{"formula": "amorphous InGaZnO4 of low density (5.53 g/cm³)", "case": "O atom (bonded to 3 In and 1 Zn; 2.91 Å from the defect) at an O vacancy holding two H (charge +2; as one H on metal and a hydroxyl; the missing O was bonded to 2 In and 1 Zn; nearest metals In at 2.1 Å, In at 2.1 Å, Zn at 2.6 Å, Zn at 3.6 Å and Zn at 3.6 Å)", "xc": "LAK on r2SCAN geometries", "remark": "such values missed their lab check; a learned potential made the glass", "C_Q(¹⁷O) [MHz]": -1.32}